First-principles data

crystal	symmetry	case	functional	remark	result
CFKO3Sr	P-6m2, No. 187	+1.5% uniaxial strain along [0001], other dimensions held	PBEsol	doubtful	direction-averaged hole mass mh (harmonic mean) 1.794 m0
ordered TlCl0.8I0.2	P4/mmm, No. 123	-	TPSS	-	direction-averaged hole mass mh (harmonic mean) 0.784 m0
TiF2Br2	Cmmm	-	PBE+D3(BJ)	-	direction-averaged hole mass mh (harmonic mean) 1.091 m0
ordered In0.5Ga0.5AlO3	Cm, No. 8	+3% biaxial strain in the (100) plane	PBE+D3(BJ)	doubtful	direction-averaged hole mass mh (harmonic mean) 3.135 m0
ordered Zn2Sn0.5Si0.5O4	I-4, No. 82	on the lattice of Zn4GeSiO8	PBEsol	doubtful	direction-averaged hole mass mh (harmonic mean) 4.203 m0
ordered CuCl0.5Br0.5	P3m1, No. 156	+1.6% biaxial strain in the (0001) plane	GFN1-xTB (tight binding)	-	direction-averaged hole mass mh (harmonic mean) 3.524 m0; energy relative to the unstrained structure 2.563 meV/atom; average in-plane normal stress (+ tensile, − compressive) 1.133 GPa
Al3As2Sb	Imm2, No. 44	-	PBEsol	doubtful	direction-averaged hole mass mh (harmonic mean) 0.211 m0
Ba2Cu5S6Y	C2/m, No. 12	+1.5% biaxial strain in the (100) plane	PBEsol	-	direction-averaged hole mass mh (harmonic mean) 0.756 m0